First-principles data

Within r2SCAN+rVV10 with HSE06 band edges, a BaF2(111) [Fm-3m]/Ge2Sb2Te5(0001) [P-3m1] heterostructure is found to have a valence band offset of BaF2 with respect to Ge2Sb2Te5 of -4.72 eV and a conduction band offset of BaF2 with respect to Ge2Sb2Te5 of 3.78 eV. Y2Ge (Cmcm, no. 63) (partner: Mg(0001), face: (0 1 1)) was studied in r2SCAN+rVV10, where its Wad on Mg(0001) (r²SCAN+rVV10) equals 1.58 J m⁻², its r2SCAN+rVV10 wetting ratio with Mg(0001) equals 1.117 and its excess energy per unit area of the interface with magnesium (0001) at the r²SCAN+rVV10 level equals 0.32 J m⁻². silver metasilicate (Ag2SiO3) (P2_12_12_1, no. 19) was studied in r²SCAN, where its incompressibility equals 98 GPa. Fe/BAs(001) was studied in r2SCAN with HSE06 band edges (remark: this method failed a lab check: a barrier's change between two contacts on one III–V crystal; this method failed a lab check: a barrier's change between two nitrides or other such compounds on Si or Ge), where its Schottky barrier to the conduction band equals 1.13 eV and its Schottky barrier to the valence band equals 0.635 eV. Within r2SCAN+rVV10 with HSE06 band edges, an InN(0001)B [P6_3mc]/ZnAl2S4(111) [Fd-3m] heterostructure, lattice match 2 is found to have a valence band offset of InN with respect to ZnAl2S4 of 0.626 eV and a conduction band offset of InN with respect to ZnAl2S4 of -2.10 eV. a film of MoP(10-10) [P-6m2] on Cu2CdSiS4(110) [Pmn2_1] was studied in r2SCAN+rVV10 with HSE06 band edges (remark: this method failed a lab check: a barrier's change between two metals on one substrate), where its Schottky barrier to the conduction band equals 1.30 eV and its Schottky barrier to the valence band equals 1.05 eV. a film of BaNiO3(11-20) [P6_3/mmc] on Cs2P3(001) [Fmmm] was studied in r2SCAN+rVV10, where its W_sep equals 0.514 J m⁻², its minimum interfacial distance equals 2.85 Å and its interface dipole potential step ΔV equals 2.86 eV. Within r2SCAN+rVV10, the Rh(001)/Li3PO4(110) interface is found to have an interfacial distance of 2.22 Å. Rh3Ir2 (P21/m) was studied in r²SCAN, where its atomic volume equals 13.9 Å³ per atom. Im-3m Fe(100) on I4/mmm Sr2TiO4(001) was studied in r2SCAN+rVV10 (remark: this method failed a lab check: work of separation), where its W_sep equals 1.27 J m⁻². Dy3Ni6Si2 (Im-3m) (partner: Cu(111)) was studied in a learned potential, on a structure that it relaxed and DFT didn't, where its ML force field W_adh for the interface with Cu(111) (MLFF-optimised structure, not re-optimised by DFT) equals 2.86 J m⁻² and its wetting ratio Wad/2γ with Cu(111) (ML potential at its own optimized geometry, not DFT-optimized) equals 0.80. Im-3m Na(110) on P6/mmm ZrB2(10-11) was studied in r2SCAN+rVV10, where its W_sep equals 1.25 J m⁻², its minimum interfacial distance equals 2.69 Å and its work function of Na minus that of ZrB2 equals -1.25 eV. ordered CdTe0.25Se0.75 (Pmm2, no. 25) was studied in r2SCAN+rVV10, where its net magnetization equals 0.00 Bohr magnetons per atom. Within dielectric-dependent PBE0, amorphous Y0.5Zr0.5O1.5N0.17/4H-SiC (remark: a learned potential made the glass) is found to have a computed Eg of the dielectric of 4.93 eV. Within a dielectric-dependent hybrid + spin-orbit coupling, the interface of β-Al0.5Ga1.5O3 with β-Al0.75In0.25GaO3 on a (−201) β-Ga2O3 substrate is found to have a conduction band offset of β-Al0.75In0.25GaO3 with respect to β-Al0.5Ga1.5O3 of 0.193 eV, a computed band gap of β-Al0.5Ga1.5O3 of 5.41 eV and a computed band gap of β-Al0.75In0.25GaO3 of 5.53 eV. P4/mmm FePt(101) on R-3c AlF3(0001) was studied in r2SCAN+rVV10 (remark: this method failed a lab check: work of separation), where its W_sep equals 0.892 J m⁻².